| Compound | Space group | System | Theory | Result | experiment |
|---|---|---|---|---|---|
| orthorhombic N4 Ti7 Zr1 | Amm2 | [001] axis strained uniaxially by -3% | r2SCAN | density of states within about 0.4 eV of the Fermi level 0.471 states/eV per atom; energy relative to the unstrained cell 14.13 meV/atom; uniaxial stress, positive in tension -12.12 GPa | - |
| trigonal As4 Ga1 Sc3 | P3m1 | - | r2SCAN | lowest optical phonon at the zone centre (negative if imaginary) 44.96 cm⁻¹ | - |
| monoclinic Al5 B1 N3 P3 | Cm | 3 GPa | r2SCAN | lattice constant a 12.37 Å; lattice constant b 3.364 Å; lattice constant c 8.181 Å; density 2.854 g/cm³; mean distance to the nearest neighbour 1.938 Å | - |
| ZrO2 | P42/nmc | +1.5% shear strain between [001] and [100] | GW (G0W0 from PBE) | calculated smallest direct gap 5.584 eV | ZrO2 (tetragonal, P42/nmc): smallest direct gap = 5.87 eV (film, nanostructure, 5 nm layers in Al2O3 nanolaminate, Al2O3 absorption subtracted, optical transmission and reflection) |
| GaAl3N4 | P3m1 | -1.6% uniaxial strain along [0001] | PBEsol | lattice constant a 3.141 Å; lattice constant c 9.920 Å; density 4.051 g/cm³; mean distance to the nearest neighbour 1.894 Å; shortest distance from Ga to its first shell of neighbours 1.921 Å; longest distance from Ga to its first shell of neighbours 1.953 Å | - |
| monoclinic Hf1 O4 Zr1 | Pc | (001) plane strained biaxially by -1% | GLLB-SC | calculated smallest direct gap 7.402 eV | - |
| tetragonal Ba2 O9 Sr1 Ti3 | P4mm | - | PBEsol | lattice constant a 3.940 Å; lattice constant c 12.01 Å; density 5.789 g/cm³; mean distance to the nearest neighbour 2.080 Å; shortest distance from Ba to its first shell of neighbours 2.783 Å; longest distance from Ba to its first shell of neighbours 2.898 Å | - |
| cementite (Fe3C) | - | [001] axis strained uniaxially by -1% | LDA | density of states within about 0.4 eV of the Fermi level 0.802 states/eV per atom; spin polarisation near the Fermi level -27.36 %; largest spin moment on one atom 2.087 μB | - |
| orthorhombic Ge2 Hf1 O8 Si1 | Cmmm | [010] axis strained uniaxially by +3.6% | GLLB-SC | mean electron mass 0.37 electron masses | - |
| Hf3 S3 Se5 Ta1 | - | atomically thin sheet, +2% equibiaxial in-plane strain | revPBE | work function 4.90 eV | - |
| trigonal S1 Se1 Zn2 | P3m1 | (0001) plane strained biaxially by +1% | SevenNet-0 (machine-learned potential) | energy relative to the unstrained cell 1.593 meV/atom; mean in-plane stress, positive in tension 1.154 GPa | - |
| Mg2SiO4 | P-3m1 | +1% uniaxial strain along [0001] | PBEsol | mean transverse strain -0.242 % | - |